DFT results

Task: estimate the r2SCAN+rVV10 result for C40 TaSi2(10-11) surface [P6422, #181].
Answer: WF 4.71 eV
In the lab, TaSi2 (P6222) shows a work function of 4.71 eV (298 K).

Q: What does r²SCAN give for L12 Mn3Sb(221) surface?
A: The WF is 3.92 eV.

Q: What does r²SCAN give for the (111) surface of YCu4Si2 [P42/mnm]?
A: The WF is 3.67 eV.

Q: What does r²SCAN give for trigonal Fe2Co3Ge(11-20) surface [P-3m1, #164]?
A: The WF is 4.79 eV.

Task: estimate the r²SCAN result for orthorhombic VCoP(112) surface [Pnma, #62].
Answer: WF 4.49 eV

Task: estimate the r2SCAN+rVV10 result for the (001) surface of TaVC [P2/m].
Answer: WF 4.91 eV

Q: What does r²SCAN give for the (114) surface of Hf2Pt3 [I4/mmm]?
A: The WF is 4.00 eV.

Q: What does r²SCAN give for the (10-12) surface of Y4InN3 [P63/mmc]?
A: The WF is 2.85 eV.

Q: What does r²SCAN give for monoclinic InZr2Te4(001) surface [P2/m, #10]?
A: The WF is 3.88 eV.

Task: estimate the r2SCAN+rVV10 result for rhombohedral Pb2Sn2As3(10-17) surface [R-3m, #166].
Answer: WF 4.48 eV

Q: What does r²SCAN give for monoclinic HfZrO(10-2) surface [P21/c, #14]?
A: The WF is 3.61 eV.

Task: estimate the r2SCAN+rVV10 result for the (112) surface of HfWSi [Pnma].
Answer: WF 4.38 eV